Fe8Ga (C2/m), (20-1) surface | r2SCAN | work function φ: 4.31 eV
PdGaSn (F-43m), (110) surface | r2SCAN | work function φ: 4.56 eV
B27 iron monoboride, (210) surface | r2SCAN | work function φ: 5.03 eV; vs measured: FeB (Pnma): work function = 3.6 eV
GaZr4P2Te4 (P2/m), (001) surface | r2SCAN | work function φ: 5.28 eV
Zr3Sb (Cmcm), (131) surface | r2SCAN | work function φ: 3.99 eV
Tm5Ru2 (C2/c), (11-1) surface | r2SCAN | work function φ: 3.13 eV
NbCoSi (Pnma), (012) surface, no spin | r2SCAN | work function φ: 4.26 eV
VGaAl2 (I4/mmm), (110) surface | r2SCAN+rVV10 | work function φ: 4.07 eV
BaLaPd4Ge2Si2 (P4/mmm), (001) surface | r2SCAN | work function φ: 1.55 eV
Ta2Pb (P4/nmm), (001) surface | r2SCAN | work function φ: 4.15 eV
YPd5Hg4 (Cmmm), (010) surface | r2SCAN | work function φ: 4.16 eV
Na5Ta12N20 (C2/m), (101) surface | r2SCAN | work function φ: 3.11 eV
Ti5Fe2Ru8Sn2Si3 (C2/m), (42-1) surface, spin-restricted | r2SCAN+rVV10 | work function φ: 4.48 eV
Ga8Ge (Fmmm), (010) surface | r2SCAN | work function φ: 4.04 eV
1T-VS2 (P-3m1), (0001) surface | r2SCAN+D4 | work function φ: 5.74 eV
Hf2RuPb (P4/nmm), (001) surface | r2SCAN | work function φ: 4.60 eV